Relaxed structures from a DFT study of interstitial Mg at the perfect basal screw dislocation in AlN (P63mc)

They can include metastable forms and reference structures, such as a clean host or a free molecule. Learned potentials proposed many of the starting structures, and made any amorphous part.

The defect in the dipole's cell (Al288MgN288, charge +1, net moment 1 μB), relaxed in r2SCAN:
577
Lattice="16.2484 -14.9327 1.5532 16.1962 14.9327 -1.5536 0 0 12.4276" pbc="T T T"
N 22.727 7.181 -0.663
Al 10.146 7.731 -0.598
Al 20.935 7.774 -0.494
N 20.945 9.668 -0.46
N 20.904 4.74 -0.413
Al 11.944 5.253 -0.393
N 11.94 7.152 -0.439
N 17.336 7.165 -0.383
Al 15.544 7.739 -0.368
N 15.557 9.631 -0.358
Al 12.011 10.138 -0.444
Al 17.346 10.242 -0.358
N 15.535 4.664 -0.301
Al 17.321 5.273 -0.326
N 17.354 12.135 -0.28
N 11.923 2.173 -0.179
N 17.298 2.178 -0.181
Al 15.514 2.769 -0.168
Al 15.57 12.715 -0.248
Al 17.311 0.279 0.025
Mg 22.644 0.425 0.023
N 15.538 -0.321 0.084
N 20.827 -0.34 0.07
Al 11.955 0.27 0.144
Al 15.554 -2.219 0.248
N 3.776 2.196 0.199
Al 20.936 -2.194 0.349
N 10.2 -0.321 0.347
Al 29.052 2.753 0.263
N 11.965 -2.818 0.354
Al 10.181 -2.206 0.504
N 25.39 2.087 0.475
Al 7.44 2.781 0.526
N 10.165 -5.281 0.639
Al 22.763 -4.668 0.633
N 22.769 -2.726 0.641
N 7.439 4.68 0.592
Al 25.449 5.264 0.672
Al 26.549 -2.486 0.827
N 26.417 -5.284 0.932
Al 6.543 -4.671 0.932
Al 23.644 2.85 0.889
N 23.655 4.726 0.938
N 9.218 7.171 0.942
Al 23.646 7.768 0.867
N 6.532 -2.774 0.965
N 26.61 -0.583 0.954
Al 9.223 5.259 0.954
Al 19.995 5.318 1.132
N 20.02 7.201 1.075
Al 12.858 7.711 1.129
N 12.879 9.596 1.13
Al 20.035 10.253 1.11
N 28.301 -2.919 1.196
Al 4.744 -2.202 1.179
N 9.177 2.175 1.228
N 12.846 4.668 1.187
N 18.215 4.69 1.234
Al 14.641 5.251 1.241
N 14.649 7.143 1.188
Al 18.227 7.769 1.164
N 18.24 9.66 1.188
Al 14.668 10.213 1.199
Al 6.487 0.319 1.313
N 19.962 2.205 1.26
Al 18.18 2.795 1.342
N 14.675 12.106 1.286
Al 18.245 12.73 1.284
N 4.728 -0.305 1.386
Al 28.251 0.215 1.409
N 14.618 2.174 1.407
Al 12.832 2.771 1.36
N 31.814 -0.321 1.475
Al 1.143 0.29 1.486
Al 19.93 0.305 1.526
N 18.183 -0.317 1.613
Al 14.638 0.272 1.622
N 14.654 -12.758 1.718
Al 18.241 -12.144 1.723
N 12.866 -0.322 1.713
N 14.657 -2.814 1.821
Al 18.243 -2.218 1.807
N 28.1 2.103 1.8
Al 4.682 2.801 1.793
N 18.251 -10.246 1.862
Al 14.65 -9.681 1.891
Al 20.043 -9.65 1.941
N 14.647 -7.786 1.936
Al 18.246 -7.182 1.939
N 18.256 -5.288 1.917
Al 14.654 -4.711 1.919
N 20.045 -2.814 1.913
Al 12.866 -2.218 1.877
Al 9.224 0.259 1.893
N 6.438 2.173 1.95
N 12.854 -10.288 1.981
N 20.048 -7.753 2.023
Al 12.852 -7.201 2.019
N 12.862 -5.306 2.014
Al 20.049 -4.703 1.987
N 9.243 -2.786 2.104
Al 26.299 2.659 2.067
Al 6.503 5.264 2.133
N 9.246 -7.773 2.206
Al 23.671 -7.171 2.246
N 23.693 -5.236 2.229
Al 9.253 -4.684 2.204
N 26.331 4.586 2.196
Al 23.623 -2.286 2.273
Al 25.722 -0.837 2.417
N 22.72 7.198 2.439
N 7.461 -5.265 2.459
Al 25.502 -4.721 2.468
N 25.542 -2.762 2.498
Al 7.462 -2.194 2.507
N 23.966 -0.402 2.479
N 22.619 2.283 2.484
Al 22.705 5.316 2.486
Al 10.142 7.736 2.512
N 10.153 4.67 2.551
Al 20.928 7.786 2.612
N 20.943 9.675 2.647
N 3.835 -2.786 2.731
N 7.508 -0.299 2.718
Al 20.834 2.87 2.748
N 20.901 4.741 2.685
Al 11.943 5.254 2.718
N 11.935 7.153 2.673
N 17.334 7.169 2.726
Al 15.542 7.744 2.743
Al 11.986 10.17 2.675
Al 29.142 -2.257 2.796
Al 10.148 2.78 2.769
N 15.534 4.667 2.808
Al 17.319 5.277 2.784
N 15.553 9.636 2.754
Al 17.343 10.245 2.751
N 17.344 12.138 2.828
N 11.924 2.173 2.928
N 17.303 2.183 2.93
Al 15.514 2.772 2.943
Al 15.556 12.717 2.86
N 29.121 -0.364 2.969
N 2.039 -0.305 3.012
Al 3.816 0.304 2.99
Al 30.888 0.265 3.038
Al 22.474 0.497 2.991
N 20.846 -0.333 3.108
Al 17.299 0.284 3.141
N 15.532 -0.32 3.197
N 17.341 -12.746 3.255
Al 15.548 -12.162 3.287
Al 11.956 0.27 3.253
N 3.773 2.195 3.305
N 15.552 -10.267 3.429
Al 17.345 -9.666 3.424
N 17.346 -2.807 3.373
Al 15.55 -2.219 3.356
Al 29.017 2.743 3.364
N 20.955 -10.231 3.494
N 17.346 -7.771 3.487
Al 15.548 -7.193 3.487
N 15.556 -5.298 3.475
Al 17.348 -4.704 3.459
N 11.965 -2.818 3.461
Al 20.94 -2.23 3.471
N 10.201 -0.322 3.454
Al 11.931 -9.708 3.558
N 11.936 -7.804 3.58
Al 20.956 -7.179 3.594
N 20.972 -5.277 3.567
Al 11.959 -4.709 3.57
Al 10.181 -2.206 3.611
Al 7.439 2.779 3.63
Al 10.152 -7.18 3.742
N 10.163 -5.285 3.746
N 7.437 4.678 3.695
N 22.757 -7.761 3.772
Al 22.76 -4.704 3.789
N 22.759 -2.787 3.831
N 25.27 2.206 3.76
Al 25.423 5.245 3.775
N 26.406 -5.278 4.042
Al 6.543 -4.674 4.037
Al 23.521 2.886 4.048
N 23.601 4.74 4.036
N 9.222 7.155 4.048
Al 23.64 7.766 3.977
N 6.532 -2.776 4.071
N 26.462 -0.487 4.051
Al 9.224 5.251 4.061
Al 24.86 0.44 4.169
Al 19.998 5.323 4.245
N 20.022 7.203 4.181
Al 12.853 7.722 4.239
N 12.867 9.61 4.238
Al 20.034 10.255 4.218
N 28.265 -2.874 4.336
Al 26.503 -2.365 4.272
Al 4.743 -2.203 4.284
N 9.175 2.174 4.333
N 12.849 4.662 4.292
N 18.221 4.689 4.34
Al 14.641 5.254 4.35
N 14.645 7.147 4.295
Al 18.227 7.772 4.272
N 18.24 9.661 4.294
Al 14.657 10.22 4.31
Al 6.486 0.318 4.42
N 19.989 2.206 4.373
N 14.664 12.117 4.399
Al 18.242 12.732 4.389
N 4.728 -0.307 4.492
Al 28.147 0.236 4.526
N 14.624 2.173 4.517
Al 12.835 2.768 4.467
Al 18.189 2.796 4.454
N 31.784 -0.319 4.574
Al 1.124 0.287 4.588
Al 19.949 0.308 4.639
N 18.209 -0.315 4.712
Al 14.643 0.273 4.738
N 14.623 -12.767 4.819
Al 18.239 -12.147 4.83
N 12.87 -0.323 4.823
N 14.657 -2.813 4.931
Al 18.241 -2.218 4.916
N 28.063 2.134 4.906
Al 4.68 2.797 4.899
N 18.251 -10.249 4.969
Al 14.64 -9.684 4.995
Al 20.042 -9.653 5.048
N 14.643 -7.788 5.041
Al 18.247 -7.181 5.047
N 18.256 -5.284 5.024
Al 14.653 -4.71 5.026
N 20.042 -2.796 5.027
Al 12.866 -2.219 4.985
Al 9.223 0.258 4.999
N 12.842 -10.295 5.084
N 20.047 -7.758 5.131
Al 12.849 -7.201 5.12
N 12.861 -5.306 5.116
Al 20.048 -4.698 5.101
N 6.437 2.171 5.055
N 9.242 -2.787 5.21
Al 26.293 2.766 5.248
Al 6.5 5.252 5.241
N 9.236 -7.785 5.309
N 23.694 -5.289 5.347
Al 9.251 -4.685 5.311
N 26.329 4.655 5.318
Al 23.672 -7.196 5.36
Al 23.762 -2.25 5.43
N 7.459 -5.267 5.567
Al 25.499 -4.759 5.619
Al 7.462 -2.194 5.613
N 24.035 -0.379 5.569
Al 22.7 5.31 5.622
N 22.722 7.196 5.556
Al 10.149 7.709 5.627
N 25.528 -2.87 5.731
Al 22.473 0.509 5.722
N 22.622 2.343 5.713
N 10.155 4.662 5.657
Al 20.929 7.783 5.723
N 3.833 -2.785 5.837
N 7.508 -0.299 5.824
N 20.895 4.746 5.798
Al 11.947 5.245 5.824
N 11.943 7.136 5.78
N 17.337 7.166 5.833
Al 15.543 7.744 5.848
N 20.943 9.673 5.754
Al 11.964 10.194 5.783
Al 29.131 -2.234 5.929
Al 10.149 2.774 5.875
Al 20.833 2.877 5.905
N 15.54 4.665 5.914
Al 17.326 5.274 5.894
N 15.555 9.637 5.857
Al 17.343 10.245 5.858
N 17.346 12.139 5.934
N 11.925 2.169 6.034
N 17.32 2.183 6.041
Al 15.559 12.721 5.967
N 2.034 -0.304 6.11
N 29.07 -0.338 6.075
Al 3.813 0.302 6.093
Al 30.863 0.269 6.14
Al 15.525 2.77 6.051
N 20.917 -0.298 6.225
N 15.557 -0.317 6.306
Al 17.336 0.284 6.26
N 17.331 -12.748 6.356
Al 15.538 -12.164 6.384
Al 11.956 0.269 6.36
N 3.771 2.193 6.41
N 15.549 -10.268 6.53
Al 17.343 -9.666 6.528
N 17.35 -2.8 6.482
Al 15.555 -2.217 6.465
Al 29.031 2.761 6.459
N 20.952 -10.238 6.6
N 17.345 -7.77 6.592
Al 15.548 -7.19 6.591
N 15.558 -5.295 6.58
Al 17.35 -4.699 6.568
N 11.964 -2.819 6.568
Al 20.982 -2.21 6.569
N 10.201 -0.322 6.561
Al 11.934 -9.684 6.661
N 11.938 -7.788 6.684
Al 20.957 -7.182 6.701
N 20.973 -5.278 6.67
Al 11.958 -4.711 6.676
Al 10.181 -2.207 6.718
Al 7.438 2.774 6.737
Al 10.148 -7.183 6.844
N 10.161 -5.286 6.849
N 25.309 2.173 6.827
N 7.435 4.668 6.803
N 22.752 -7.78 6.882
Al 22.766 -4.702 6.881
N 22.767 -2.794 6.901
Al 25.423 5.278 6.896
Al 25.011 0.289 6.977
Al 6.542 -4.671 7.144
Al 23.64 7.779 7.088
N 26.419 -5.336 7.165
N 6.531 -2.774 7.176
Al 23.571 2.845 7.238
N 23.619 4.725 7.163
Al 9.222 5.237 7.168
N 9.217 7.132 7.158
N 20.025 7.196 7.294
Al 12.855 7.722 7.337
N 12.871 9.61 7.333
Al 20.036 10.256 7.325
N 28.232 -2.848 7.445
Al 4.743 -2.202 7.389
Al 26.46 -2.227 7.35
N 9.176 2.172 7.441
N 12.851 4.655 7.399
Al 20.007 5.313 7.369
N 14.647 7.144 7.4
Al 18.231 7.768 7.379
N 18.244 9.658 7.398
Al 14.66 10.22 7.412
Al 6.485 0.316 7.526
N 20.002 2.205 7.502
N 18.228 4.685 7.451
Al 14.642 5.251 7.454
N 14.672 12.114 7.503
Al 18.248 12.733 7.493
N 4.727 -0.306 7.596
N 14.625 2.171 7.62
Al 12.837 2.763 7.572
Al 18.208 2.787 7.575
N 26.515 -0.379 7.698
N 31.791 -0.314 7.667
Al 1.129 0.29 7.687
Al 28.209 0.275 7.702
N 18.272 -0.303 7.826
Al 14.647 0.272 7.84
Al 20.055 0.314 7.793
N 14.625 -12.763 7.92
Al 18.236 -12.147 7.931
N 12.872 -0.323 7.927
N 14.658 -2.812 8.035
Al 18.261 -2.207 8.02
N 28.128 2.179 8.016
Al 4.679 2.797 8.005
N 18.248 -10.25 8.072
Al 14.646 -9.677 8.097
N 14.647 -7.781 8.146
N 18.261 -5.282 8.129
Al 14.655 -4.707 8.132
N 20.057 -2.785 8.119
Al 12.867 -2.219 8.091
Al 9.222 0.257 8.105
N 12.85 -10.277 8.178
Al 20.041 -9.655 8.153
N 20.045 -7.761 8.236
Al 12.852 -7.194 8.226
Al 18.249 -7.179 8.151
N 12.862 -5.3 8.223
Al 20.054 -4.69 8.202
N 6.436 2.17 8.164
N 9.243 -2.786 8.316
Al 26.343 2.767 8.303
Al 6.5 5.25 8.347
N 9.234 -7.762 8.421
N 23.692 -5.304 8.442
Al 9.252 -4.683 8.417
N 23.962 -0.348 8.391
N 26.35 4.665 8.407
Al 23.672 -7.205 8.462
Al 23.74 -2.226 8.468
N 7.458 -5.258 8.675
Al 25.497 -4.752 8.697
Al 7.462 -2.195 8.72
Al 22.715 5.316 8.729
N 22.723 7.201 8.663
Al 10.15 7.7 8.72
N 25.503 -2.873 8.808
N 22.668 2.2 8.847
N 10.154 4.662 8.768
Al 20.931 7.786 8.831
N 3.837 -2.784 8.943
N 7.507 -0.3 8.931
N 20.924 4.714 8.911
Al 11.947 5.241 8.927
N 11.945 7.131 8.88
N 17.338 7.163 8.938
N 20.944 9.676 8.861
Al 11.97 10.178 8.879
Al 29.137 -2.228 9.024
Al 10.149 2.774 8.984
Al 20.897 2.819 9.026
N 15.538 4.663 9.019
Al 17.325 5.271 8.999
Al 15.546 7.74 8.952
N 15.562 9.631 8.958
Al 17.349 10.242 8.962
N 17.359 12.135 9.038
N 11.925 2.17 9.14
N 17.311 2.18 9.144
Al 15.577 12.719 9.066
N 2.039 -0.302 9.213
N 29.163 -0.333 9.202
Al 3.817 0.304 9.198
Al 15.522 2.768 9.155
Al 30.918 0.279 9.254
N 15.557 -0.318 9.404
N 20.972 -0.304 9.404
Al 17.339 0.282 9.352
N 17.335 -12.745 9.462
Al 15.545 -12.158 9.487
Al 25.434 0.207 9.453
Al 11.956 0.269 9.465
Al 22.709 0.369 9.463
N 3.773 2.195 9.518
N 15.551 -10.263 9.633
Al 17.345 -9.664 9.633
N 17.354 -2.803 9.58
Al 15.559 -2.217 9.568
Al 29.061 2.773 9.573
N 20.95 -10.238 9.707
N 17.348 -7.769 9.697
Al 15.551 -7.188 9.697
N 15.56 -5.293 9.686
Al 17.353 -4.699 9.672
N 11.965 -2.816 9.674
Al 20.972 -2.213 9.678
N 10.2 -0.321 9.667
Al 11.949 -9.679 9.763
N 11.945 -7.781 9.79
Al 20.956 -7.183 9.804
N 20.969 -5.284 9.771
Al 11.961 -4.707 9.783
Al 10.181 -2.206 9.825
Al 7.439 2.779 9.847
N 25.405 2.145 9.856
N 7.437 4.677 9.913
N 22.75 -7.784 9.988
Al 10.156 -7.171 9.952
N 10.164 -5.278 9.957
Al 22.761 -4.702 9.961
N 22.754 -2.801 9.961
Al 25.446 5.286 9.986
N 23.658 4.729 10.245
Al 23.645 7.774 10.196
N 26.421 -5.347 10.252
Al 6.542 -4.669 10.254
N 6.532 -2.773 10.285
Al 23.644 2.846 10.293
Al 9.224 5.248 10.277
N 9.218 7.154 10.267
Al 26.464 -2.273 10.37
N 20.025 7.192 10.394
Al 12.86 7.708 10.435
N 12.884 9.591 10.427
Al 20.037 10.254 10.434
N 28.242 -2.864 10.546
Al 4.743 -2.202 10.498
N 9.177 2.175 10.55
N 12.848 4.662 10.509
Al 20.007 5.306 10.462
N 14.651 7.14 10.506
Al 18.232 7.765 10.485
N 18.244 9.656 10.507
Al 14.671 10.211 10.512
Al 6.486 0.318 10.633
N 19.982 2.194 10.602
N 18.223 4.684 10.556
Al 14.642 5.249 10.56
N 14.699 12.103 10.6
Al 18.248 12.731 10.603
N 26.588 -0.414 10.676
N 4.727 -0.305 10.704
N 14.619 2.171 10.724
Al 12.834 2.767 10.679
Al 18.2 2.786 10.673
N 31.825 -0.316 10.782
Al 1.15 0.293 10.799
Al 28.282 0.253 10.788
N 18.228 -0.314 10.924
Al 14.644 0.271 10.94
Al 20.003 0.298 10.909
N 14.654 -12.754 11.034
Al 18.239 -12.144 11.038
N 12.869 -0.322 11.033
N 14.659 -2.813 11.14
Al 18.254 -2.214 11.124
N 28.153 2.158 11.125
Al 4.681 2.8 11.113
N 18.25 -10.247 11.18
Al 14.655 -9.673 11.206
N 18.257 -5.287 11.236
Al 14.656 -4.708 11.238
N 20.046 -2.81 11.22
Al 12.868 -2.218 11.197
N 23.923 -0.325 11.181
Al 9.223 0.259 11.213
N 12.861 -10.268 11.291
Al 20.043 -9.652 11.261
N 14.651 -7.779 11.253
N 20.048 -7.756 11.345
Al 12.856 -7.193 11.334
Al 18.248 -7.181 11.259
N 12.864 -5.3 11.331
Al 20.052 -4.699 11.303
N 6.437 2.173 11.271
N 9.243 -2.785 11.424
Al 26.373 2.777 11.365
N 9.245 -7.755 11.525
N 23.669 -5.302 11.542
Al 9.253 -4.684 11.525
Al 23.724 -2.191 11.488
N 26.358 4.662 11.508
Al 6.502 5.26 11.458
Al 23.663 -7.203 11.565
N 7.459 -5.26 11.783
Al 25.472 -4.785 11.757
N 25.47 -2.913 11.815
Al 7.462 -2.193 11.828
Al 22.719 5.281 11.818
N 22.664 2.359 11.852
N 10.154 4.671 11.876
N 7.507 -0.298 12.039
N 3.838 -2.786 12.052
Al 29.178 -2.244 12.108
Al 25.519 0.229 12.119
Al 10.148 2.78 12.092
Al 20.888 2.849 12.093
N 29.202 -0.353 12.298
N 2.044 -0.303 12.329
Al 3.82 0.305 12.31
Al 30.942 0.278 12.362
N 17.345 -12.743 12.573
Al 15.555 -12.155 12.602
N 15.554 -10.261 12.746
Al 17.347 -9.664 12.743
N 17.35 -2.807 12.688
N 20.954 -10.233 12.815
N 17.348 -7.77 12.806
Al 15.55 -7.19 12.807
N 15.557 -5.295 12.795
Al 17.351 -4.703 12.778
Al 11.958 -9.68 12.875
N 11.949 -7.785 12.9
Al 20.96 -7.174 12.913
N 20.978 -5.27 12.883
Al 11.962 -4.709 12.891
N 22.755 -7.769 13.103
Al 10.159 -7.176 13.062
